Simulation summary

At the r²SCAN+rVV10 level, the reaction Hf(NMe2)4 → C8H23HfN4* + H* (by C-H scission; Hf(NMe2)4 = tetrakis(dimethylamido)hafnium) at a full inhibitor layer of butanethiol (bound by BuSH → C4H9* + S* + ½ H2; 2.7 per nm²) on W(110) (clean surface) (simulation cell cross-section 1.48 nm²) shows a q_Bader of the reacting W atom at the transition state of 0.30 e, a q_Bader of the reacting C atom at the transition state of 0.53 e and a q_Bader of the reacting H atom at the transition state of -0.27 e.